At the harmonic transition-state theory on r2SCAN+rVV10//rev-vdW-DF2 level, *CH₃NC(CH₂)NCH₂ + *O → *CH₃NC(CH₂)NCH + *OH on Ru(101̄1) (remark: the same calculation in rev-vdW-DF2 missed its lab check on barriers) shows a base-10 logarithm of the per-site forward rate constant in s⁻¹ at 200 °C and unit coverages of 0.0, a base-10 logarithm of the per-site forward rate constant in s⁻¹ at 300 °C and unit coverages of 2.3, a base-10 logarithm of the per-site forward rate constant in s⁻¹ at 400 °C and unit coverages of 3.9 and a 300 °C reverse rate constant per site at unit coverages, log10(k/s⁻¹) of 3.2. According to harmonic transition-state theory on RPBE//rev-vdW-DF2, the ALD surface step Mo(CO)₆* + O* → Mo(CO)₅* + CO₂* on Mo(110) with 4.6 nm⁻² of preadsorbed O (1.75 nm² cell) (remark: the barrier may be too high, as the path starts above the reactants' lowest state; may be too fast, as any rise to the separated fragments isn't counted) has a base-10 logarithm of the per-site forward rate constant in s⁻¹ at 200 °C and unit coverages of -9.5, a base-10 logarithm of the per-site forward rate constant in s⁻¹ at 300 °C and unit coverages of -5.6 and a base-10 logarithm of the per-site forward rate constant in s⁻¹ at 400 °C and unit coverages of -2.9.